{"compound": "Pt₅Pd₃ intermetallic", "space_group": "P4/mmm", "system": "(110) face, thickness t = 3.9 Å", "method": "optB88-vdW", "work function [eV]": 5.8}
{"compound": "hafnium zirconium niobium nitride (Hf₂Zr₂NbN₅)", "space_group": "I4mm", "system": "(110) face, thickness t = 9.0 Å", "method": "r2SCAN", "work function [eV]": 2.2}